Ru(0001), with a quarter layer of O in hcp hollows (2×2), surface Ru atom (bonded to H and 9 Ru; 1.2 Å below the adsorbate-free surface's top heavy atom) beside reacted HBr (split into Br (on Ru) and H (on Ru)), coverage 0.99 per nm² / r2SCAN ΔSCF on r2SCAN+rVV10 geometries (remark: other products may be lower) / Ru 3d5/2 BE (vs. E_F, one-point calibration to experiment) 279.46 eV / Ru 3d5/2 BE shift from the substrate signal -0.54 eV / initial-state term of ΔE_B(Ru 3d5/2) relative to the substrate line -0.44 eV / final-state contribution to the Ru 3d5/2 core-level shift relative to the substrate peak -0.10 eV
bare (110) face of RuAl, surface Ru atom (bonded to H, 6 Al and 4 Ru, and to C of the adsorbate; level with the adsorbate-free surface's top heavy atom; one of 4 alike) beside intact adsorbed Ta(NMe2)5, surface coverage 1.00 nm⁻² / RPBE ΔSCF on r2SCAN+rVV10 geometries (remark: its lab check passed, but had no case like this; its calibration, in a metal, may not carry over; at best metastable, as a reacted form is lower) / Ru 3d5/2 BE (vs. E_F, one-point calibration to experiment) 278.66 eV